{"formula": "monoclinic hafnium oxide", "sg": "P2_1/c, #14", "case": "Lu substitutional on Hf adjacent to a Si substitutional on Hf, charge 0, spin 1/2, about C1 symmetry, nucleus: Hf with 7 O at 2.05 to 2.23 Å, 2.16 Å from the atom with the most spin", "xc": "HSE06", "remark": "a lower, rearranged state exists; the isotropic part lacks core polarization", "Hf-177 isotropic HFCC [MHz]": -9.29, "¹⁷⁷Hf anisotropic hyperfine parameter b (A∥ = a + 2b) [MHz]": -0.46}